DFT results

GaAlSb2 [R3m, rhombohedral] / HSE06+D3 / calculated least direct gap: 1.21 eV / calculated band gap with spin-orbit coupling: 0.98 eV / density: 5.07 g/cm³ / energy above competing phases: 4 meV/atom
Hg2BeTe3 (101) surface [Cc, monoclinic] / HSE06, as a correction to r2SCAN+rVV10 / ionisation energy by HSE06: 5.33 eV / electron affinity by HSE06 at the most stable face: 4.16 eV
Li4Pd3Ga [Immm, orthorhombic] / DFT (r2SCAN) / calculated band gap: 0.00 eV
Ca2LaTaO6 [Pc, monoclinic] / r2SCAN+rVV10 / bulk modulus: 144 GPa
Cs24Cr7WO28 [P1] / hybrid DFT (HSE06) / calculated band gap: 2.35 eV
Bi14O20(SO4) [Cm, monoclinic] / hybrid DFT (HSE06) / net moment: 0.00 μB/atom
RbHf5Te8 [C2/m], (20-1) surface / DFT (r2SCAN) (remark: on (20−1), O next to Hf, H to Hf and Te) / barrier to splitting adsorbed H2O in r2SCAN: 1.03 eV / barrier to splitting gaseous H2O in r2SCAN: 0.31 eV / transition-state energy for splitting H2O in r2SCAN: 0.306 eV
Be2GeSiN4 [Pc] / hybrid DFT (HSE06) / calculated band gap: 6.10 eV